Simulation summary

Compound & Case & Method & Remark & net Mo gain per ALD cycle at a substrate temperature of 100 °C [atoms/nm²] & net Mo gain per ALD cycle at a substrate temperature of 200 °C [atoms/nm²] & net Mo gain per ALD cycle at a substrate temperature of 300 °C [atoms/nm²] & net Mo gain per ALD cycle at a substrate temperature of 400 °C [atoms/nm²] \\
\hline
thermal ALD of Mo on Mo(321) from MoF6, then B2H6 & doses: 10 Pa for 2 s then 100 Pa for 10 s, with 5 s purges & a mean-field microkinetic model on optB88-vdW//rev-vdW-DF2 (worse than guessing on published processes) & this model missed its lab check; every site acts as a step edge in the model; saturation is unsure, as dense layers rebuild the surface; self-limited growth & 0.37 & 0.95 & 11 & 14 \\